DFT results

1. CF2 adsorbed on α-cristobalite SiO2(101) with 4.9 Si-CH3 per nm², coverage 0.61 per nm², reacted: CHF2 (with H from the surface, on C): HSE06-D3//r²SCAN+rVV10 (remark: not checked against measurements; other products may be lower) energy change on reactive adsorption of the gas-phase molecule (negative if exothermic) -2.84 eV
2. ClF3 adsorbed on fluorinated monoclinic HfO2(001) with 7.6 bridging F per nm², coverage 0.95 per nm², reacted: split into F2Cl (on O) and F (on Hf), 1 Cl-F bond opened: ωB97M-V//r²SCAN+rVV10 (remark: not checked against measurements; one of several forms of this termination; the surface is metastable, as it has a lower form; other products may be lower) energy change on reactive adsorption of the gas-phase molecule (negative if exothermic) -1.72 eV
3. Si(100)-(2×1) with one H on each dimer atom and adsorbed HCHO, coverage 0.85 per nm², reacted: CH3O (with H from the surface, on Si): ωB97M-V//r²SCAN+rVV10 (remark: not checked against measurements; other products may be lower) energy change on reactive adsorption of the gas-phase molecule (negative if exothermic) -2.03 eV